We ran PBEsol on chi-WCo3 (+1.2% (0001) biaxial strain) and found that its total magnetic moment per atom is 0.19 μB/atom.

When Cr3Cu7 (C2/m) is calculated with HSE06 (remark: not the ground state), the total magnetic moment per atom is 0.46 μB/atom.